Computed values

| Formula | Symmetry | Functional | K_0 [GPa] |
|---|---|---|---|
| Cs3Pt3In5 | P-6m2 | DFT-r2SCAN | 13 |